Simulation summary

ZrAl [Cmcm] (0.2 at.% excess Al) was studied in PBEsol + transition-state theory with r²SCAN vibrations (remark: the same calculation in r2SCAN missed its lab check on diffusion in compounds; a lower path may exist), where its local Arrhenius slope −k<sub>B</sub> ∂ln D/∂(1/T) at 300 °C for net-transport, non-tracer D of Zr along c equals 3.69 eV, its base-10 logarithm of the net-transport diffusion coefficient of zirconium along [001], as distinct from its tracer value, in cm²/s at 100 °C equals -52.5, its base-10 logarithm of the net-transport diffusion coefficient of zirconium along [001], as distinct from its tracer value, in cm²/s at 300 °C equals -35.5 and its base-10 logarithm of the net-transport diffusion coefficient of zirconium along [001], as distinct from its tracer value, in cm²/s at 400 °C equals -30.6.